First-principles data

monoclinic Na$_5$Li$_3$Ti$_2$S$_8$ in C2/c was studied in r²SCAN, where its ΔE(VB1–VB2) equals 0.01 eV.
Within r²SCAN+rVV10, tetragonal RbI$_2$ in I4/mmm is found to have a ΔE(VB1–VB2) of 0.05 eV.
Within r²SCAN, cubic NaBaTbWO$_6$ in F$\bar{4}$3m is found to have a ΔE(VB1–VB2) of 0.00 eV.
NaV3O6(SO4)2 in R32 was studied in r²SCAN, where its ΔE(VB1–VB2) equals 0.37 eV.
Within r²SCAN, tetragonal Cu$_3$PSe$_4$ in I$\bar{4}$2m is found to have a ΔE(VB1–VB2) of 0.00 eV.
hexagonal Ba$_2$Mg$_2$GeSi in P$\bar{6}$m2 was studied in r²SCAN, where its ΔE(VB1–VB2) equals 0.00 eV.
Within r²SCAN+rVV10, monoclinic Rb$_4$P$_2$S$_6$ in P2$_1$/c is found to have a ΔE(VB1–VB2) of 0.00 eV.
Within r²SCAN+rVV10, Cs3Er2Br9 in R-3c is found to have a ΔE(VB1–VB2) of 0.06 eV.
orthorhombic SrCa$_2$ZnSe$_4$ in Cmcm was studied in r²SCAN+rVV10, where its ΔE(VB1–VB2) equals 0.10 eV.
C26H20N6 in P-1 was studied in r²SCAN+rVV10, where its ΔE(VB1–VB2) equals 1.03 eV.
Within r²SCAN+rVV10, Sr5CaSb4 in C2/m is found to have a ΔE(VB1–VB2) of 0.95 eV.
rhombohedral Ba$_3$LaInSe$_6$ in R$\bar{3}$c was studied in r²SCAN+rVV10, where its ΔE(VB1–VB2) equals 0.00 eV.
orthorhombic Sr$_2$NiH$_4$ in Pmmn was studied in r²SCAN, where its ΔE(VB1–VB2) equals 0.02 eV.
pyrochlore-type Pd$_2$In$_2$O$_7$ was studied in r²SCAN, where its ΔE(VB1–VB2) equals 0.00 eV.
Within r²SCAN+rVV10, tetragonal Na$_4$HgBr$_4$ in I4/m is found to have a ΔE(VB1–VB2) of 0.21 eV.
rock-salt BaTe in Fm$\bar{3}$m was studied in r²SCAN+rVV10, where its ΔE(VB1–VB2) equals 0.00 eV.
SrSnS2 in Pmn21 was studied in r²SCAN+rVV10, where its ΔE(VB1–VB2) equals 0.00 eV.
trigonal K$_6$OTe$_2$ in P$\bar{3}$m1 was studied in r²SCAN+rVV10, where its ΔE(VB1–VB2) equals 0.00 eV.
Within r²SCAN+rVV10, monoclinic ZrBr$_2$Cl$_2$ in P2/c is found to have a ΔE(VB1–VB2) of 0.14 eV.
rhombohedral Na$_2$SiTeO$_6$ in R3 was studied in r²SCAN, where its ΔE(VB1–VB2) equals 0.01 eV.
Within r²SCAN, rhombohedral RbSn$_2$(AsO$_4$)$_3$ in R$\bar{3}$c is found to have a ΔE(VB1–VB2) of 0.00 eV.
Within r²SCAN, monoclinic In$_2$S$_3$ in C2/m is found to have a ΔE(VB1–VB2) of 0.45 eV.
Within r²SCAN+rVV10, K4TlCl5 in I4/m is found to have a ΔE(VB1–VB2) of 1.39 eV.
orthorhombic RbPO$_3$ in Pnma was studied in r²SCAN, where its ΔE(VB1–VB2) equals 0.00 eV.
Within r²SCAN+rVV10, orthorhombic YCuSnTe$_3$ in Pnma is found to have a ΔE(VB1–VB2) of 0.01 eV.
triclinic Rb$_2$Na$_4$P$_6$O$_{18}$·6H$_2$O in P$\bar{1}$ was studied in r²SCAN, where its ΔE(VB1–VB2) equals 0.00 eV.
monoclinic Ca$_3$Ga$_2$P$_4$ in C2/c was studied in r²SCAN, where its ΔE(VB1–VB2) equals 0.43 eV.
Within r²SCAN, KAgZrS3 in P21/m is found to have a ΔE(VB1–VB2) of 0.36 eV.
type-II clathrate Ge was studied in r²SCAN, where its ΔE(VB1–VB2) equals 0.04 eV.
triclinic Rb$_4$SnSiSe$_6$ in P1 was studied in r²SCAN+rVV10, where its ΔE(VB1–VB2) equals 0.01 eV.
monoclinic C$_8$H$_{11}$FN$_6$O$_7$ in Cc was studied in r²SCAN+rVV10, where its ΔE(VB1–VB2) equals 0.00 eV.
Within r²SCAN+rVV10, C9H8BrN3O in P-1 is found to have a ΔE(VB1–VB2) of 0.00 eV.